First-principles data

| Crystal | Symmetry | Method | Theoretical energy gap [eV] |
|---|---|---|---|
| Sr₂ZnPBi | P2₁/m, monoclinic | HISS | 1.1 |